DFT results

Within PBE, H2Sb2TiO6 (space group P-3m1) (remark: doubtful: it includes the strain energy of another functional's geometry) is found to have an E_form of -1.03 eV per atom.